DFT results

Within r2SCAN+U, Li3Nb4VO12 in P1, #1 is found to have a plasma frequency of 1.42 eV, an rms Fermi velocity ⟨v_F²⟩^(1/2) of 2.00 ×10⁵ m/s, a ρλ of 51.5 ×10⁻¹⁶ Ω m², a minimum plasma frequency of 1.13 eV, a plasma frequency along the direction where it is highest of 1.66 eV and a ρλ product along the best axis of 37.8 ×10⁻¹⁶ Ω m².

FeTi2(PO4)3 in R-3c, #167 was studied in r2SCAN+U, where its P–O nearest-neighbor distance equals 1.52 Å, its Ti–O nearest-neighbor distance equals 1.92 Å and its Fe–O nearest-neighbor distance equals 2.18 Å.

Within DFT (r2SCAN), ScZr2As in Cmcm, #63 (remark: metallic, and in good metals electrons carry most of the heat) is found to have a B/G of 1.83, a vl of 5.37 km/s, a speed of sound (transverse waves) of 3.02 km/s, a Debye-averaged speed of sound of 3.36 km/s, a Debye temperature TD of 362 K and a minimum phonon thermal conductivity of 0.83 W/(m K).

Within r2SCAN+rVV10 shifted to the HSE06 gap, Na2Tl2P2S6 in C2/m, #12 is found to have a refractive index in the long-wavelength limit of 2.29, a high-frequency dielectric constant ε∞ of 5.27, an optical constant n at 589 nm of 2.43, a zero-frequency electronic birefringence Δn(0) of 0.102, a Δn at 589 nm of 0.161 and an energy at which direct absorption first reaches 1 per micrometre of 3.03 eV.

Ni4Pt4Cu in I4/mmm, #139 was studied in DFT (r2SCAN), where its optical dielectric constant (real part, 633 nm) equals -15 and its imaginary permittivity ε″ at 633 nm equals 22.

Au5In4Ge in P1 was studied in DFT (r2SCAN), where its theoretical Eg^SOC equals 0.00 eV.

Within DFT (r2SCAN), La4Ge2Sb in I-42d is found to have a Ge 4p electron count per atom (filled states) of 3.0, a normalized first moment of the occupied Ge 4p projected density of states about EF of -1.58 eV, a Sb 5s electron count per atom (filled states) of 1.5, a normalized first moment of the occupied Sb 5s projected density of states about EF of -9.36 eV, a Sb 5p electron count per atom (filled states) of 3.7 and a normalized first moment of the occupied Sb 5p projected density of states about EF of -2.62 eV.

Within r2SCAN+rVV10, SnS in Cmcm is found to have a ΔHf of -0.41 eV atom⁻¹. Measurements on SnS (Pnma) find a formation enthalpy of -102 kJ/mol, or -0.529 eV/atom.

Within DFT (r2SCAN), TaMoCo6 in P-6m2, #187 is found to have a rigidity modulus of 110 GPa, a modulus of elasticity of 284 GPa, a Poisson's ratio (μ) of 0.28, a calculated density of 11.1 g/cm^3, a hydrostatic bulk modulus of 220 GPa and a universal anisotropy factor AU of 0.18.

Mg2VNi9 in P4/mmm, #123 was studied in DFT (r2SCAN), where its zz component of the Mg electric-field-gradient tensor in its principal axis system equals 0.03 ×10²¹ V/m², its zz component of the V electric-field-gradient tensor in its principal axis system equals -0.19 ×10²¹ V/m², its EFG asymmetry parameter η at the V site equals 0.00, its magnitude of the V quadrupole coupling constant equals 0.239 MHz and its position of the highest-frequency peak in the vanadium NQR spectrum equals 0.051 MHz.

Within DFT (r2SCAN), Y2AlGe2 in Immm, #71 (remark: metallic, and in good metals electrons carry most of the heat) is found to have a B/G of 1.51, a vl of 5.41 km/s, a speed of sound (transverse waves) of 3.21 km/s, a Debye-averaged speed of sound of 3.55 km/s, a Debye temperature TD of 381 K and a minimum phonon thermal conductivity of 0.86 W/(m K).

Within DFT (r2SCAN), NaYZrS4 in P2/m, #10 is found to have a ΔHf of -1.95 eV atom⁻¹.

Within DFT (r2SCAN), CrRh3Ir2 in P21/m is found to have a volume per atom of 13.8 Å³ per atom.

Within r2SCAN+U, Tl2PuF6 in Immm, #71 is found to have a magnetization M of 0.44 Bohr magnetons per atom.

SrMgIr2Si in P4/nmm, #129 was studied in DFT (r2SCAN), where its mean Bader charge on strontium atoms equals 1.37 e, its mean Bader charge on magnesium atoms equals 1.49 e, its mean Bader charge on iridium atoms equals -2.02 e and its mean Bader charge on silicon atoms equals 1.17 e.

C12H20N2O5 in P-1, #2 was studied in r2SCAN+rVV10, where its mean Bader charge on carbon atoms equals 0.39 e, its mean Bader charge on hydrogen atoms equals 0.20 e, its mean Bader charge on oxygen atoms equals -1.22 e and its mean Bader charge on nitrogen atoms equals -1.30 e.

Within r2SCAN+rVV10, Ca2PdGa in R3m is found to have a reflectance dip wavelength of 510 nm and a reflectance at the local minimum of the reflection spectrum of 49 %.

Rb6TiF12 in R-3 was studied in hybrid DFT (HSE06), where its theoretical band gap in one spin channel equals 6.73 eV.

BaSrZrS4 in I4mm, #107 was studied in r2SCAN+rVV10, where its ΔHf equals -2.17 eV atom⁻¹.

Pa2O5 in C2/c, #15 was studied in DFT (r2SCAN), where its volume per atom equals 16.5 Å³ per atom.

Y6MgIn in P4/mmm, #123 was studied in DFT (r2SCAN), where its absorption cross section per unit volume of a small sphere in water from 400 to 700 nm equals 26 μm²/μm³ and its absorption cross section per unit volume of a small sphere in water from 700 to 1350 nm equals 5.7 μm²/μm³.

Within DFT (r2SCAN), Cu5Sn2S7 in C2, #5 is found to have a mean interband ε″ (800–2500 nm) of 3.8.

Within r2SCAN+rVV10, C8H7N3O3S in P-1, #2 is found to have a VB1–VB2 splitting of 0.00 eV.

Within DFT (r2SCAN), Y3Ni2Ge2 in Immm, #71 is found to have a volume per atom of 20.6 Å³ per atom.